Calculated properties

formula; symmetry; functional; formation energy from the elements [eV per atom]
CoSc₆Te₂; P6̄2m, hexagonal; SevenNet-l3i5 (machine-learned potential); -0.68
GeMgPSb; R3m, rhombohedral; DFT (PBE); 0.07
AlP₂Tl; R3m, rhombohedral; DFT (PBEsol); -0.14
CN₂Sr₆Te; P4/mmm, tetragonal; SevenNet-0 (machine-learned potential); -0.37